crystal & symmetry & theory & result \\
\hline
tetragonal Mg$_{2}$Ru$_{3}$RhSn$_{2}$ & P$\bar{4}$m2 & a learned potential, on a structure that the potential relaxed and DFT didn't & MLIP-relaxed volume (no DFT relaxation) 15.29 Å³/atom; ΔE$_{f}$ with both energy and relaxation from an ML potential instead of DFT -0.312 eV/atom; MLIP energy above competing phases (MLIP-relaxed structure, no DFT relaxation) 7 meV/atom \\
trigonal LuAl$_{3}$Se$_{6}$ & P$\bar{3}$1c & DFT-r2SCAN & density ρ 3.46 g/cm3; energy relative to the most stable decomposition products -1 meV/atom; energy of cohesion 4.31 eV/atom \\